crystal & case & functional & effective coordination number of barium & d_mean(Ba), bond length [Å] & effective coordination number of hafnium & d_mean(Hf), bond length [Å] & effective coordination number of molybdenum & d_mean(Mo), bond length [Å] \\
\hline
(Ba,Mo)-codoped HfO₂ in the non-polar Pbcn phase, with Ba on 3.12% and Mo on 3.12% of cation sites & stress-free, one quasi-random Hf30BaMoO64 cell & r2SCAN+rVV10 & 6.8 & 2.540 & 5.8 & 2.082 & 5.3 & 1.898 \\